Computed values

At the DFT (PBEsol) level, MgTi3N4 [Pm-3m] (wavelength: 633, thickness: 10) shows a redness a* of -4, a yellowness b* of -14, a chroma C* of 15, a share of sunlight that a flat surface absorbs of 49 %, a transmittance of daylight through a film 10 nm thick of 59 % and a width of the hyperbolic range of photon energy of 0.00 eV.
At the r2SCAN+D4 level, NiAs-type titanium monoselenide [P63/mmc, No. 194] shows a shear modulus of 72 GPa and a Young's modulus of 168 GPa.